First-principles data

At the r2SCAN+rVV10//rev-vdW-DF2 level, the Al(CH3CH(CH2)CH3)2Cp adsorbate on the (111) face of Al3Sc terminated by aluminum and scandium (remark: the same calculation in rev-vdW-DF2 missed its lab check) shows a ΔE_f (reference: Al(CH3CH(CH2)CH3)2Cp gas) of -1.59 eV and a formation energy, ΔE_form, using solid Al, CH4 gas and H2 gas as references of 10.67 eV. According to B3LYP-D4/C-PCM, the aqueous-phase hydrolysis of the Ga-N linkage by water in the Ga(OH)2(H2O)-NH2 cluster representing GaN (model with 3 extra explicit waters, bond hydrolysis in pure water) (remark: this method missed its lab check; the metal has fewer neighbors than in many solids, so may react far more easily than its film; the metal may hold too few waters; ωB97M-V's barriers on metals are below measured ones) has a free energy difference at 25 °C between the two points that fix the ωB97M-V barrier (upper minus lower) of 44.8 kJ/mol.